Simulation summary

diamond (carbon), substitutional Be dopant adjacent to a substitutional Sn dopant (Be_{C}–Sn_{C}), charge -1, spin 1/2, about C3v symmetry, nucleus: Be with 6 C at 1.62 to 2.06 Å and 1 Sn at 1.96 Å, part of the defect and with the most spin
functional: r2SCAN on HSE06 geometries
isotropic part of the beryllium-9 hyperfine coupling tensor: -35.0 MHz
dipolar hyperfine coupling constant T of ⁹Be (A∥ = a_iso + 2T): -4.02 MHz
beryllium-9 nuclear quadrupole coupling constant (NQCC): 1.65 MHz
spin density integrated over the atom's Voronoi cell: 0.206 electrons

amorphous InGaZnO4, In atom (with a share of the trapped electrons; neighbours O at 2.15, 2.15, 2.22, 2.23 and 2.50 Å; nearest metal In at 2.98 Å; 2.0 Å from the defect) at an O vacancy with one H 4.1 Å away (charge -1; as H on metal; the missing O was bonded to 2 Ga and 1 Zn; the metals nearest to the vacant site are In at 2.0 Å, In at 2.1 Å, In at 2.4 Å, Ga at 2.8 Å and Ga at 3.5 Å)
functional: LAK on r2SCAN geometries
remark: such values missed their lab check, which had only other elements; a learned potential made the glass; it may ionize in a larger cell; metals trap two of the electrons, and in HSE06 such forms are almost never as stable as charge +1
¹¹⁵In quadrupolar coupling constant C_Q: 160 MHz
asymmetry parameter η of the electric field gradient tensor: 0.72

β-gallium(III) oxide, substitutional Be impurity at the Ga site adjacent to a Li interstitial defect (Be_{Ga}–Li_{i}), q = +1, S = 1/2, 4-fold coordinated Ga site with a mean O–Ga distance of 1.84 Å, approximate Cs symmetry
functional: HSE
spin population summed over all Be atoms: 0.00 electrons
spin population summed over all Ga atoms: -0.01 electrons
spin population summed over all Li atoms: 0.00 electrons
spin population summed over all O atoms: 1.02 electrons

4H-SiC [P63mc], S on C's site next to a vacancy of C, on the hexagonal site of C and the quasi-cubic site of C, net spin 0 μB at charge +2 and 1 μB at charge +1
functional: r²SCAN
remark: such values missed their lab check
ΔE_rel at q = +2, initial geometry q = +1: 0.61 eV
HR factor, q = +2, starting at the q = +1 geometry: 20
ħΩ (charge +2, +2/+1 configuration coordinate): 27 meV
ΔE_rel at q = +1, initial geometry q = +2: 0.71 eV
HR factor, q = +1, starting at the q = +2 geometry: 20
ħΩ (charge +1, +2/+1 configuration coordinate): 32 meV

all-amorphous Al2O3-on-InGaZn4O7 stack, added O atom (bonded to 2 Al at 1.78 to 1.84 Å and 1 In at 2.12 Å; 0.3 Å into the amorphous Al2O3 from the interface) at interstitial O (charge -2; 0.3 Å into the amorphous Al2O3 from the interface) in a stack
functional: PBEsol ΔSCF on HSE06 geometries
remark: atoms' shifts narrowly missed their lab check; one small model of the interface; includes a wider rearrangement of the stack; atoms move off their sites
O 1s BE shift (reference: mean peak position inside the amorphous Al2O3, defect absent): -0.37 eV
initial-state component of the O 1s binding-energy shift, referenced to the average peak position inside the pristine a-Al2O3: 0.14 eV
final-state contribution to the O 1s core-level shift relative to the mean line inside defect-free amorphous Al2O3: -0.51 eV

wurtzite aluminum nitride, substitutional Mg impurity at the Al site adjacent to a substitutional Zr impurity at the Al site (Mg_{Al}–Zr_{Al}), charge +1, spin 1/2, about Cs symmetry, nucleus: N with 3 Al at 1.91 Å and 1 Mg at 2.18 Å, with the most spin
functional: HSE
net p-electron spin within the atom's projector augmented-wave sphere: 0.431 electrons

uncharged 180° domain wall in NbOI2-type NbOF2 monolayer, started within a pair of chains, two walls per 2 cells
functional: r2SCAN+rVV10
remark: not checked against measurements; the wall may be at a saddle, and functionals differ widely
domain-wall energy per unit length (negative when stripes are favoured): -1.31 meV/Å
ratio of the peak polar displacement between domain walls to that of the monodomain layer: 1.08

cubic scandia [Ia-3], Al interstitial defect (Al_{i}), minimum-energy geometry along the jump path
functional: HSE
remark: a rival form or path lies close; not checked against measurements
V_rel (q = +3, EF = VBM): 16.3 Å^3
relaxation volume in charge state +3 with the Fermi level at the conduction band minimum: 20.2 Å^3

CH2NH on Al-terminated ZrAl3(110) with the ZrAl₃-type (D0₂₃) structure
functional: rev-vdW-DF2
d_min(C–Al), adsorbate C to surface Al: 2.01 Å
d_min(N–Al), adsorbate N to surface Al: 1.89 Å
d_min(N–Zr), adsorbate N to surface Zr: 2.46 Å
internal C-H bond length of the adsorbate: 1.10 Å
internal C-N bond length of the adsorbate: 1.49 Å
internal N-H bond length of the adsorbate: 1.03 Å

homogeneous gas reaction in which TaH(CH3)3Cl and AlH3 swap ligands to yield TaH2(CH3)3 and AlH2Cl
functional: ωB97X-D3(BJ)
entropy of reaction at 298 K and 1 bar: 30.4 J/(mol K)
vibrational zero-point term in ΔrH: -2.5 kJ/mol

slab model of the monoclinic HfO2 (-101) surface (P21/c, free-standing, 8 cation layers), H2O adsorbed on both faces, 5 per 35 Å² on each
functional: r2SCAN+rVV10
remark: not checked against measurements
⟨M–O⟩ bond length of 3-coordinated surface O atoms: 2.09 Å
mean Bader charge qB of μ_3-O at the surface: -1.30 e
mean cation–OH bond distance for 1-fold coordinated OH at the surface: 2.21 Å
⟨q_Bader⟩ of μ_1-OH at the surface: -0.70 e
mean surface M–(μ_2-OH) distance: 2.24 Å
average Bader charge of surface OH bonded to 2 cations: -0.70 e

restructured bare (0001)-oriented beta-Si3N4 surface after exchanging 1.3 × 10¹⁴ N atoms/cm² for 3 Br apiece, reaction N(surface) + 3/2 Br2(g) → 3 Br(surface) + 1/2 N2(g), lateral cell area of 1.50 nm²
functional: r2SCAN+rVV10
remark: not checked against measurements; a rebuilt layer, which a real surface needn't reach; its edge-sharing tetrahedra may be unusually reactive
mean reaction energy between zero coverage and this coverage: -7.75 eV

bare NiSi(010), in the setting Pnma, whose b is the shortest axis, surface Si atom (bonded to 4 Ni and Si, and to Al of the adsorbate; 0.1 Å above the adsorbate-free surface's top heavy atom) beside intact adsorbed AlHMe2, coverage 0.89 per nm²
functional: r2SCAN+rVV10
remark: the thin slab distorts; the surface is metastable, as it has a lower form; partly dissociated, with a bond stretched by over 18%; at best metastable, as a reacted form is lower
shortest Si–Ni bond: 2.27 Å
longest Si-Ni bond distance: 2.45 Å
bond distance R(Si–Si): 2.47 Å
silicon–aluminum bond distance to the adsorbate: 2.49 Å

amorphous HfO2 layer between (001)-oriented TaN electrodes with an additional 4.8 oxygen atoms per square nanometre, O atom (bonded to 1 Al at 1.78 Å and 2 Hf at 2.03 to 2.15 Å; bonded to the added Al; 1.7 Å into the amorphous HfO2 from the electrode's outer plane) at Al on Ta's site (in the electrode's outer plane) in a stack
functional: r2SCAN ΔSCF
remark: atoms' shifts narrowly missed their lab check; one small model of the interface; the stack has a lower, rebuilt form
ΔBE (O 1s, same atom, with defect minus without): 0.07 eV

OH-terminated α-cristobalite SiO2(101) with 4.9 OH nm⁻² as single silanols, reaction O-SiMe2Cl* + NH3 → O-SiMe2(NH2)* + HCl (co-reactant's ligand exchange; following O-H* + SiMe2Cl2 → O-SiMe2Cl* + HCl; the grafted Si is bonded to one O of the surface), periodic cell with a 1.63 nm² cross section
functional: HSE06-D3(BJ)//r2SCAN+rVV10 with a CCSD(T) cluster correction
remark: not checked against measurements
reactant Ead (negative for exothermic adsorption): -0.68 eV
reaction energy with reactants and products at infinite separation: 0.35 eV
reaction energy from isolated reactants to adsorbed products (before desorption): -0.07 eV
energy required to desorb the gaseous product: 0.42 eV

amorphous In-Zn oxide (In:Zn = 5:1), O atom (bonded to 3 In; 2.88 Å from the defect) at interstitial H (charge +1; as a hydroxyl; nearest metals Zn at 2.4 Å, In at 2.7 Å, In at 2.8 Å, In at 3.0 Å and In at 3.5 Å)
functional: r²SCAN
remark: not checked against measurements; a learned potential made the glass; without the cell's charged background, about 0.2 eV higher per unit of positive charge; with the core hole its sign may differ
initial-state contribution to the O 1s binding energy shift from the average over O atoms in the defect-free film: 0.06 eV
defect-induced initial-state shift in the O 1s binding energy of the same atom: 0.09 eV

bimolecular gas-phase insertion step GeH2 + SiCl(CH3)3 → CH3GeH2SiCl(CH3)CH3
functional: ωB97X-D3(BJ)
silicon–carbon distance across the broken bond in the product: 3.54 Å
residual Si···C Mayer bond order in the product after cleavage of that bond: 0.00
interatomic distance R(Si-Ge) of the newly created bond in the product: 2.36 Å
Mayer bond order of the new Si-Ge bond in the product: 0.94
interatomic distance R(Ge-C) of the newly created bond in the product: 1.95 Å
Mayer bond order of the new Ge-C bond in the product: 1.07

the reaction SiHCl3* → SiHCl2* + Cl* on Si-terminated tetragonal MoSi2(112) precovered with 3.6 (Cp) per nm², 1.65 nm² cell
functional: rev-vdW-DF2
remark: not checked against measurements; the layer rearranges into a higher form than its reference, and a lower one may exist; the search may have missed a lower arrangement of the layer
ΔE_rxn (species adsorbed separately): 0.07 eV

bare GaN(10-10), ordered monolayer of the alcohol C4H10O (R-OH → RO* + H*, R = butyl, H* on a surface anion)
functional: BEEF-vdW on rev-vdW-DF2 geometries
remark: this kind of calculation missed its lab check
grafting density σ with minimum energy per molecule (σ = 2.43, 3.04 or 4.06): 3.04 molecules/nm²

a single Ni adatom on Pt(111) under 3% of biaxial tension
functional: GGA-PBEsol
shortest interatomic distance to Pt at the equilibrium adsorption site (lowest in energy): 2.36 Å
Δz from the clean surface's topmost atom, at the most stable binding site: 1.49 Å
atoms-in-molecules (AIM) charge at the lowest-energy site: 0.31 e
magnitude of the Hirshfeld atomic spin population N↑ − N↓ of the adatom at the minimum-energy site: 0.32 Bohr magnetons
energy cost of moving from the fcc to the hcp hollow: 0.108 eV

SF6 adsorbed on the clean Cu(100) surface, molecularly adsorbed at 0.99 per nm²
functional: rev-vdW-DF2
remark: the same calculation in r2SCAN+rVV10 missed its lab check; at best metastable, as a reacted form is lower in r2SCAN+rVV10
binding energy to the surface (negative if bound): -0.18 eV

bare GaAs(110), surface As atom (bonded to 2 Ga and As; 1.0 Å above the adsorbate-free surface's top heavy atom) beside reacted N2O (split into N2 (with no bond to the surface) and O (on Ga)), coverage 0.74 per nm²
functional: r2SCAN ΔSCF on r2SCAN+rVV10 geometries
remark: its lab check passed, but had no case like this; other products may be lower
arsenic 3d5/2 core-electron binding energy shift (ΔCEBE) from the same level in the substrate: -0.04 eV
As 3d5/2 CLS in the initial-state approximation, relative to the substrate peak: 0.12 eV
As 3d5/2 XPS shift due to final-state effects, measured from the substrate's own peak: -0.16 eV

(V_O + F) near the interface of amorphous SiO2 with overlying orthorhombic Hf0.5Zr0.5O2(100), located 5.9 Å inside the orthorhombic Hf0.5Zr0.5O2 layer from interface 1
functional: r²SCAN
remark: one site in one model; shallow levels aren't counted
most stable charge state for EF at the valence band maximum of orthorhombic Hf0.5Zr0.5O2: 1 e
lowest-energy charge state with the Fermi level at the conduction-band minimum of orthorhombic Hf0.5Zr0.5O2: 0.00 e

In vacancy near the Al2O3/InP(001) interface with In termination, site 1.2 Å inside InP from interface 1, where the upper (001) face of InP, terminated by cations, meets Al2O3, with 2 O and 2 P nearest neighbours
functional: TASK
remark: one site in one model; a metastable level in HSE06; the defect moves or rebonds away from this site; a charge may be bound only by the small cell; the same calculation in HSE06 missed its lab check
energy of the +3/+2 transition level relative to the valence-band edge of InP: 0.35 eV

amorphous InGaZnO_x (In/Ga/Zn molar ratio 1/3/6), O atom (bonded to 1 Ga and 2 Zn; 3.01 Å from the defect) (the higher in coupling of 2 such) at an O vacancy holding one H (charge -1; as H on metal; the missing O was bonded to 1 Ga and 2 Zn; nearest metals Ga at 1.8 Å, Zn at 1.9 Å, Zn at 2.5 Å, Ga at 2.9 Å and Zn at 3.4 Å)
functional: r²SCAN
remark: such values missed their lab check; a learned potential made the glass; it may ionize in a larger cell; metals trap two of the electrons, and in HSE06 such forms are almost never as stable as charge +1
¹⁷O NMR quadrupolar coupling parameter C_Q: 4.85 MHz
asymmetry parameter η of the electric field gradient tensor: 0.23

amorphous HfO2 between TiN(001) electrodes, O atom (bonded to 3 Hf at 1.99 to 2.19 Å; 2.2 Å from the defect's centre; 3.6 Å into the amorphous HfO2 from the electrode's outer plane) at interstitial F (1.7 Å into the amorphous HfO2 from the electrode's outer plane) in a stack
functional: PBEsol ΔSCF on r2SCAN geometries
remark: atoms' shifts narrowly missed their lab check; one small model of the interface; the stack has a lower, rebuilt form; includes a wider rearrangement of the stack; atoms move off their sites; the shift's zero is unsure by a few tenths of an eV
O 1s CLS vs. the mean BE 3–5.5 Å from the metal in defect-free a-HfO2: -0.40 eV
O 1s binding energy shift due to initial-state effects, taking as reference the mean line 3 to 5.5 Å from the metal in the defect-free amorphous HfO2 layer: -0.54 eV
O 1s core-level shift due to final-state effects, taking as reference the mean line 3 to 5.5 Å from the metal in the defect-free amorphous HfO2 layer: 0.14 eV

Al3Ir [P63/mmc], free-standing 1.35 nm diameter [2-1-10] nanowire, 40 atoms per repeat, as Al30Ir10
functional: r²SCAN
fractional coordination loss 1 − ⟨Z⟩/Z_bulk of the ideal cut (neighbors within 3.06 Å): 19 %
proportion of under-coordinated atoms in the unrelaxed, as-cut geometry: 55 %

α-Al2O3 [R-3c], Ru on Al's site, charge -2, spin 1/2, about C1 symmetry, nucleus: O with 3 Al at 1.75 to 1.86 Å and 1 Ru at 2.23 Å, 2.23 Å from the atom with the most spin
functional: HSE
remark: this charge is never the stable one
oxygen-17 hyperfine interaction tensor eigenvalue closest to zero: -65.9 MHz
intermediate-magnitude principal value of the ¹⁷O hyperfine tensor: -66.0 MHz
¹⁷O principal hyperfine coupling constant (largest in magnitude): -94.0 MHz
core-polarisation term of the isotropic ¹⁷O HFCC: 6.16 MHz

clean (110) surface of molybdenum, band of the antisymmetric Mo-N stretch of N bonded to two C and two Mo (mixed with the skeletal bend at N bonded to two C and two Mo; one mode per cell) at the reacting site before the step NMe2* → MeN=CH2* + H* (earlier: NMe2 is adsorbed alone), lateral cell size 1.1 nm²
functional: r2SCAN+rVV10
remark: not checked against measurements
infrared band strength per cell for out-of-plane polarisation: 0.0 km/mol

amorphous InGaZnO_x (In/Ga/Zn molar ratio 10/1/1), O atom (bonded to 4 In; 2.84 Å from the defect) at an O vacancy with one H 3.1 Å away (charge -1; as H on metal; the missing O was bonded to 4 In; the metals nearest to the vacant site are In at 1.7 Å, In at 1.9 Å, In at 2.2 Å, In at 3.1 Å and In at 3.7 Å)
functional: r²SCAN
remark: not checked against measurements; a learned potential made the glass; it may ionize in a larger cell; metals trap two of the electrons, and in HSE06 such forms are almost never as stable as charge +1; without the cell's charged background, about 0.2 eV higher per unit of positive charge; with the core hole its sign may differ
initial-state contribution to the O 1s binding energy shift from the average over O atoms in the defect-free film: 0.32 eV
defect-induced initial-state shift in the O 1s binding energy of the same atom: -0.10 eV

gaseous PMe2(tBu), name: (tert-butyl)dimethylphosphine
functional: ωB97X-D3(BJ)
Hirshfeld atomic charge of P: 0.10 e
stockholder (Hirshfeld) charge on each methyl ligand: -0.03 e
total Hirshfeld charge of the C(CH₃)₃ moiety: -0.03 e

amorphous Ga-Zn oxide (Ga:Zn = 1:2), Zn atom (bonded to 4 O; 3.74 Å from the defect) at an O vacancy (charge 0; the missing O was bonded to 3 Ga; nearest metals Ga at 1.4 Å, Ga at 1.7 Å, Ga at 2.4 Å, Zn at 3.4 Å and Zn at 3.7 Å)
functional: HSE06 on r2SCAN geometries
remark: such values missed their lab check; a learned potential made the glass; includes a lasting rearrangement of the glass
⁶⁷Zn C_Q: 11.6 MHz